We ran r2SCAN meta-GGA on interstitial Ga in VN (P-6m2) and found that its Ga Bader charge is 0.57 e, its magnetic moment on the Ga atom is 0 Bohr magnetons, its defect relaxation volume is 18.0 Å^3, its minimum Ga-N distance is 1.79 angstrom and its minimum Ga-V distance is 2.23 angstrom. When a surface Ga atom (bonded to 3 N, and to Cl of the adsorbate; 0.1 Å below the adsorbate-free surface's top heavy atom; Ga-N 1.89 to 1.99 Å, Ga-adsorbate Cl 2.25 Å; one of 2 alike) beside intact adsorbed TaCl5 on bare, unpassivated (10-10) GaN (surface coverage 1.01 nm⁻²) is calculated with r²SCAN on r²SCAN+rVV10 geometries (remark: partly dissociated, with a bond stretched by over 18%), the Bader effective charge of gallium in the ground state is 1.60 e and the Bader charge on Ga in the core-hole state, including the charge of the hole is 1.90 e. When a surface Ga atom (bonded to 3 As, and to Cl of the adsorbate; 0.3 Å below the adsorbate-free surface's top heavy atom) beside the adsorbed product of the step TiCl4 → TiCl3* + Cl* on bare GaAs(110) (coverage 0.74 per nm²) is calculated with r²SCAN on r²SCAN+rVV10 geometries (remark: the product may have lower forms), the Bader effective charge of gallium in the ground state is 0.93 e and the Bader charge on Ga in the core-hole state, including the charge of the hole is 0.93 e. When Ga migration by the vacancy mechanism in RuSi (Pm-3m) (on Ru's site, paired with a vacancy of Ru) is calculated with r2SCAN meta-GGA, the q_Bader(Ga) at the transition state is 0.31 e, the transition-state gallium magnetic moment is 0 Bohr magnetons, the saddle-point relaxation volume is 9.6 Å^3, the minimum Ga-Si distance at the transition state is 2.42 angstrom and the minimum Ga-Ru distance at the transition state is 2.46 angstrom. When the (Ga_{Hf}–Ga_{Hf}) defect complex in HfZrO4 (Pc, No. 7) (polar orthorhombic phase, Hf and Zr in alternate (001) planes, charge -2, atom: Ga with 6 O at 1.94 to 2.28 Å, part of the defect) is calculated with r2SCAN meta-GGA, the ground-state partial charge on gallium from Bader analysis is 1.97 e. We ran r²SCAN on r²SCAN+rVV10 geometries on a surface Ga atom (bonded to 3 O, and to N of the adsorbate; level with the adsorbate-free surface's top heavy atom) beside intact adsorbed SiMe3(NMe2) on bare (010) β-Ga2O3 (surface coverage 0.73 nm⁻²) (remark: the surface is metastable, as it has a lower form) and found that its Bader effective charge of gallium in the ground state is 1.83 e and its Bader charge on Ga in the core-hole state, including the charge of the hole is 2.19 e. We ran r²SCAN on r²SCAN+rVV10 geometries on a Ga atom (bonded to 3 C, and to O of the surface) of intact adsorbed GaEt3 on (0001) surface of β-Si3N4 with OH and NH coverages of 6.0 and 6.0 nm⁻² (surface coverage 0.67 nm⁻²) (remark: the surface is metastable, as it has a lower form) and found that its Bader effective charge of gallium in the ground state is 1.28 e, its Bader charge on Ga in the core-hole state, including the charge of the hole is 1.54 e and its Bader electron gain ΔN of the adsorbate in response to core ionization (overestimates the transferred charge) is 0.10. We ran r2SCAN meta-GGA on amorphous W36Si14N50 with one W atom replaced by Ga (site average) (remark: a learned potential made the glass) and found that its net Bader charge of Ga is 0.99 e, its atoms-in-molecules (AIM) volume of Ga is 11.7 Å^3, its local magnetic moment of Ga is 0 Bohr magnetons and its nearest-neighbor distance of Ga is 1.98 angstrom. When a Ga_{C} center in WC (P-6m2, No. 187) is calculated with r2SCAN meta-GGA, the Ga Bader charge is -0.30 e, the magnetic moment on the Ga atom is 0 Bohr magnetons, the defect relaxation volume is 11.2 Å^3, the minimum Ga-W distance is 2.33 angstrom and the minimum Ga-C distance is 2.85 angstrom.